an extra Ti atom in hydrogenated amorphous silicon carbonitride (SiCN:H) with 39% H, charge +1, Fermi level at mid-gap, mean over cells' lowest sites by r²SCAN (remark: not checked against measurements; the glass is a bond-switching model) -> insertion energy relative to bulk Ti 0.56 eV, dissolution energy with respect to a free Ti atom -4.08 eV